{"compound": "KBaPb₂Hf₂TiTaS₁₂", "space_group": "Pm, No. 6", "system": "gap: G0W0, wavelength: 248, period: 100, width: 30, height: 150", "method": "r²SCAN with the gap of G0W0 from r²SCAN, with independent particles", "thin-film refractive index (n) at λ = 248 nm": 2.75, "imaginary part of the film's refractive index at 248 nm": 1.52}